Calculated properties

| Formula | Symmetry | System | Functional | Remark | Result |
|---|---|---|---|---|---|
| reaction Rh(acac)(cod)* → Rh(CH3C(O)CHC(CH2)O)(cod)* + H* on Rh(111) precovered with 10.2 Si per nm² | - | 1.57 nm² cell, acac: acetylacetonate, cod: 1,5-cyclooctadiene | harmonic transition-state theory on RPBE//rev-vdW-DF2 | may be too fast, as any rise to the separated fragments isn't counted | log10 γ at 300 °C, γ = reaction probability per gas-surface collision -5.7 |
| CdSe | P63mc | wurtzite structure, in shear on (10-10) along [-12-10], other stresses relaxed | RPBE | the same calculation in r2SCAN missed its lab check | τ_ideal (true shear stress, first peak) 2.56 GPa |
| MgO | - | Sc-H pair (Sc_Mg–H_i), charge 0, C3v symmetry, local vibrational mode: the highest of 2 | RPBE at r2SCAN's lattice | - | harmonic frequency 1928 cm-1 |
| zincblende GeSi | - | substitutional Re impurity at the Ge site (Re_Ge), ordered approximant, net defect charge -1 e | PBEsol (partly with r2SCAN force constants) + T-matrix | not checked against measurements; the real, disordered material conducts heat much less well | f_res,min from the phonon scattering phase shifts, sharp or broad resonance 2.2 THz |
| interstitial In near the interface of amorphous SiO2 on amorphous InGaZnO4 (model 2) | - | 2.3 Å into the amorphous InGaZnO4 from interface 1, bonded to 4 O at charge +3 | TASK | one site in one model; shallow levels aren't counted; includes a wider rearrangement of the stack; the defect moves or rebonds away from this site | charge state stable throughout the band gap of amorphous InGaZnO4 3 e |
| amorphous In-Ga mixed oxide with a molar In-to-Ga ratio of 2:1 | - | In atom (bonded to 5 O and 1 H; to 6 O without the defect; 2.12 Å from the defect) at an O vacancy holding one H (charge +1; as H on metal; the missing O was bonded to 2 In and 2 Ga; nearest metals In at 1.9 Å, Ga at 2.0 Å, In at 2.1 Å, Ga at 2.9 Å and Ga at 3.6 Å) | LAK on r2SCAN geometries | such values missed their lab check, which had only other elements; a learned potential made the glass; includes a lasting rearrangement of the glass | ¹¹⁵In C_Q 278 MHz |
| alpha-Al2O3 | R-3c | Mg on Al's site next to Mg on Al's site, charge +1, spin 3/2, about C1 symmetry, nucleus: O with 4 Al at 1.87 to 2.14 Å, 2.46 Å from the atom with the most spin | PBEsol on HSE06 geometries | the ground state is unsure | isotropic ¹⁷O HFCC -5.28 MHz; anisotropic ¹⁷O hyperfine coupling constant b (A∥ = a + 2b) -10.3 MHz; electric quadrupole interaction constant eQV_zz/h of O-17 -1.65 MHz; Voronoi atomic spin population ρ 0.226 electrons |
| Si(100)-(2×1) with one Si–NH2 and one Si–H on every dimer (same-side NH2 ordering along the row) | - | reaction N-H* + SiH2(NEt2)2 → N-SiH2(NEt2)* + HNEt2 (first ligand exchange), 1.18 nm² surface cell | r2SCAN+rVV10 | - | change in zero-point energy upon adsorption, before any reaction -0.01 eV; ΔZPVE from isolated reactants to isolated products 0.04 eV |
| the reaction SiH4* → SiH3* + H* on Co/Si-terminated CoSi(100) precovered with 3.4 CH2CHCH2 per nm² | - | 1.17 nm² cell | r2SCAN+rVV10//rev-vdW-DF2 | not checked against measurements; the layer rearranges into a higher form than its reference, and a lower one may exist; it may split as it lands; the slab's lower magnetic state isn't used | reaction energy with each species adsorbed separately -0.36 eV |
| amorphous In-Zn mixed oxide with a molar In-to-Zn ratio of 2:1 | - | Zn atom (bonded to 4 O; to 5 O without the defect; 3.71 Å from the defect) at an O vacancy holding one H (charge +1; as H on metal; the missing O was bonded to 4 In; nearest metals In at 2.1 Å, In at 2.2 Å, In at 2.4 Å, In at 2.8 Å and Zn at 3.7 Å) | LAK on r2SCAN geometries | such values missed their lab check; a learned potential made the glass; the structure isn't a minimum in HSE06 | nuclear quadrupole coupling constant C_Q of ⁶⁷Zn 31.4 MHz |
| amorphous Ga-Zn mixed oxide with a molar Ga-to-Zn ratio of 2:1 | - | O atom (bonded to 2 Ga and 1 Zn; to 3 Ga without the defect; 1.75 Å from the defect) at an O vacancy (charge +2; the missing O was bonded to 2 Ga and 1 Zn; nearest metals Zn at 1.9 Å, Ga at 2.5 Å, Ga at 2.8 Å, Ga at 2.8 Å and Ga at 3.2 Å) | r²SCAN | such values missed their lab check; a learned potential made the glass | ¹⁷O C_Q 5.67 MHz; η (EFG) 0.36 |
| zinc-blende GaP | F-43m | vacancy of P, net spin 0 μB at charge +3 and 1 μB at charge +2 | HISS | one charge is never the lowest (negative U); such values missed their lab check | FWHM at 0 K of the luminescence from electron capture by a centre of charge +3 0.15 eV |
| AlN(0001), with three F for every four top Al atoms | - | surface Al atom (bonded to 3 N and F; 1.8 Å below the adsorbate-free surface's top heavy atom) beside intact adsorbed WF6, coverage 1.00 per nm² | r2SCAN ΔSCF on r2SCAN+rVV10 geometries | its lab check passed, but had no case like this; the slab has an unscreened polarization field; the slab's own field lowers the top's lines by roughly 0.55 eV against the substrate's; a bond of the surface opens | Al 2p3/2 CLS relative to the substrate component 0.89 eV; Al 2p3/2 initial-state shift vs. the substrate line 0.61 eV |
| polar orthorhombic (Pca21) HfO2 with Se on 1.56% of the anion sites | - | stress-free, Hf32O63Se cell, uniform polarization reversal with the polar and spacer layers swapping roles | r2SCAN+rVV10 | this method missed its lab check; real films switch at far lower fields | forward intrinsic coercive field (maximum-slope estimate from the switching path) 13.0 MV/cm; intrinsic Ec from the steepest slope of the path (backward) 12.7 MV/cm |
| reaction Hf(HN(CH3)2)(N(CH3)2)2(NH2)(Cp)* → Hf(N(CH3)2)2(NH2)(Cp)* + HN(CH3)2* on Hf/N-terminated HfN(100) | - | - | rev-vdW-DF2 | this method missed its lab check; only an estimate, as no saddle converged | activation energy from the adsorbed reactant 0.27 eV |
| CuAu-I ordered InGaAs2 | P-4m2 | substitutional Si impurity at the In site (Si_In), In and Ga in alternate (001) planes (the real alloy is mostly random), charge +1, D2d symmetry, local vibrational mode: the 2nd highest of 2, 2-fold degenerate | PBEsol at r2SCAN's lattice | - | harmonic mode frequency ω (64-site supercell, Brillouin zone sampled at one point) 345 cm-1 |
| α-Ga2O3 (R-3c) with Nb/(Nb+Ga) = 6.25% (2.6×10²¹ cm⁻³) | - | neutral dopants in a periodic supercell, undoped r2SCAN lattice parameters, without SOC | HSE06 on r2SCAN geometries | not checked against measurements; other states lie between the host-like edges | calculated bandgap from the top of the filled bands to the bottom of the empty bands in the doped cell, on the sampled k-mesh 0.640 eV |
| HfZrO4 | Pc | La-Ta pair (La_Hf–Ta_Hf), polar orthorhombic phase, Hf and Zr in alternate (001) planes, charge +1, spin 1/2, about C1 symmetry, nucleus: Zr with 7 O at 2.03 to 2.29 Å, 4.03 Å from the atom with the most spin | r2SCAN on HSE06 geometries | a lower, rearranged state exists; the isotropic part lacks core polarization; in a test radical the isotropic part was over 25% off the all-electron value | axial hyperfine parameter b of ⁹¹Zr (defined by A∥ = a + 2b) -5.59 MHz |
| a shorted capacitor of polar (Pca21) Hf0.5Zr0.5O2 (001) between W(110) electrodes | - | 8 cation planes thick, ordered alloy, bcc W strained to fit the film, abrupt single-domain model, polarization counted from cubic fluorite, with Pt in place of the metal of the electrode's first plane at its top interface, at the bottom electrode | LDA on r2SCAN+rVV10 geometries | the same calculation in r2SCAN+rVV10 missed its lab check; an electrode reconstructed; includes any change in the interface's bonding | change in electron barrier height on polarisation reversal (pointing away from the electrode minus towards it) -0.29 eV |
| cubic InP | F-43m | In-site Mn at a perfect 60° dislocation with In core, Burgers vector 1/2⟨110⟩, line along ⟨110⟩, glide plane (111), core structure: glide set, with a 5/7 ring and a single period, one defect per 16.7 Å of line | HSE06 on r2SCAN geometries | the same calculation in r2SCAN missed its lab check in Si; includes the potential of a charged line, which depends on the cell | defect–dislocation interaction energy, attraction counted as positive, Fermi energy 0.24 eV above the valence band edge 0.38 eV; defect–dislocation interaction energy, attraction counted as positive, Fermi energy 1.2 eV above the valence band edge 0.34 eV |
| gaseous In(O2CH)2 | - | name: bis(formato)indium | binary-encounter-Bethe (BEB) theory on G0W0 levels//ωB97X-D3(BJ) | not checked against measurements | total EI cross section (10 eV) 0.0967 Å²; total EI cross section (12 eV) 0.345 Å²; total EI cross section (15 eV) 1.49 Å²; total EI cross section (20 eV) 3.95 Å²; total EI cross section (30 eV) 8.11 Å²; total EI cross section (50 eV) 12.4 Å² |
| Pca2₁ Hf0.5Zr0.5O2 with Ba on 6.25% and Ta on 12.5% of the cation sites | - | cell relaxed to zero stress, single Hf13Zr13Ta4Ba2O64 SQS, all units switched together via the tetragonal structure | DFT-LDA | the same calculation in r2SCAN+rVV10 missed its lab check; real films switch at far lower fields | forward intrinsic coercive field (maximum-slope estimate from the switching path) 13.2 MV/cm; intrinsic Ec from the steepest slope of the path (backward) 13.9 MV/cm |
| Pca2₁ Hf0.5Zr0.5O2 | - | uniform switching through the tetragonal structure, (101) film, ε_biax = +2%, one quasirandom Hf16Zr16O64 cell | HSE06 on r2SCAN+rVV10 geometries | not checked against measurements; the tetragonal structure is distorted | ferroelectric switching barrier 42.3 meV per formula unit |
| rutile SnO2 | P4_2/mnm | substitutional Mn impurity at the Sn site (Mn_Sn), charge 0, spin 3/2, about D2h symmetry, nucleus: Sn with 6 O at 2.05 to 2.09 Å, 3.67 Å from the atom with the most spin, mean of 4 alike | HSE | the isotropic part lacks core polarization | isotropic ¹¹⁹Sn hyperfine coupling constant A_iso -15.4 MHz; A_dip(¹¹⁹Sn) (A∥ = A_iso + 2A_dip) -0.88 MHz |
| cubic W | Pm-3n | vacancy-trapped carbon, most stable inequivalent W site, C coordinated by 6 W, vacancy formation included, C from CH4 releasing H2 | r²SCAN | not checked against measurements | solution energy E_sol excluding zero-point energy 5.24 eV; zero-point-corrected energy of solution ΔE_sol 4.65 eV |
| a free-standing (101) film of 6 cation layers cut from tetragonal (P42/nmc) Hf0.5Zr0.5O2 | - | indexed on a 3.6 × 3.6 × 5.2 Å cell, Hf and Zr in alternate planes, 1×2 cell, bare, doped with 1 Si for Hf per 90 Å² cell, dopants in the outermost cation layer at the face with the lower vacuum level before doping | LDA on r2SCAN+rVV10 geometries | not checked against measurements | reaction energy for Si doping from alpha-cristobalite, expelling monoclinic-phase HfO2 0.609 eV per Si; vacuum-level offset relative to its undoped value (high-E_vac face minus low-E_vac face, labelled prior to doping) -0.28 eV |
| NO/β-Si3N4(0001) with 6.0 OH and 6.0 NH per nm² | - | molecular adsorbate, areal density 0.67 nm⁻² | rev-vdW-DF2//r2SCAN+rVV10 | not checked against measurements; the surface is metastable, as it has a lower form | adsorption energy E_ads (negative = exothermic) -0.18 eV |
| 4H-SiC | - | O-S pair (O_C–S_C), lowest-energy configuration for each charge state | HSE | its two charges lie on unlike sites or axes; not checked against measurements | charge-state transition level (1+/0) referenced to the VBM 2.93 eV; linear pressure coefficient of ε(+1/0) − E_VBM 19 meV/GPa; pressure derivative of the (+1/0) level depth below the conduction-band minimum -17 meV/GPa |
| amorphous Ga-Zn oxide (Ga:Zn = 1:1) | - | O atom (bonded to 3 Ga at 1.86 to 1.89 Å), defect-free, quenched sample 6 | r²SCAN | such values missed their lab check; a learned potential made the glass | ¹⁷O C_Q 5.98 MHz; η (EFG) 0.10 |
| N2H4 on a GaN(0001) slab with OH on three out of four top Ga atoms and H2O on the others | - | coverage 0.95 per nm², reacted: N2H5 (with H from the surface, unbound) | ωB97M-V//r2SCAN+rVV10 | not checked against measurements; the slab has an unscreened polarization field; the surface is metastable, as it has a lower form; other products may be lower | adsorption energy of the reacted state relative to the gas-phase molecule (negative if exothermic) -0.94 eV |
| a-HfO2 on a-In3GaZn2O8 | - | O atom (bonded to 3 In at 2.17 to 2.42 Å and 1 Hf at 2.21 Å; 5.0 Å from the defect's centre; 1.1 Å into the amorphous In3GaZn2O8 from the interface) at an O vacancy (charge 0; 0.1 Å into the amorphous HfO2 from the interface) in a stack | r2SCAN ΔSCF on HSE06 geometries | atoms' shifts narrowly missed their lab check; one small model of the interface | O 1s BE shift (reference: mean peak position inside the amorphous In3GaZn2O8, defect absent) 0.07 eV |
| an intermediate of the gas-phase ligand exchange Hf(CH3O)4 + SiH2Cl2 → Hf(CH3O)3Cl + SiH2ClOCH3 | - | singlet, with both the old and the new bonds | ωB97X-D3(BJ) | - | Hf–O separation for the bond that undergoes scission in the reaction 2.11 Å; Hf-O Mayer bond order (bond broken by the reaction) 0.55; Si–Cl separation for the bond that undergoes scission in the reaction 2.15 Å; Si-Cl Mayer bond order (bond broken by the reaction) 0.88; distance between the Hf and Cl atoms that become bonded in the reaction 2.72 Å; Mayer bond index of the Hf-Cl bond that the reaction creates 0.31 |